cobalt (Co) (No. 194), zinc on the cobalt site at the prism-plane a-type edge dislocation, Burgers vector 1/3⟨11-20⟩, line along [0001], glide plane (1-100), one defect per 8.2 Å of line by RPBE => nearest-neighbor distance of Zn in the bulk 2.54 Å, Löwdin atomic charge on Zn (bulk) 0.90 e, Hirshfeld μ(Zn), bulk site 0.08 μB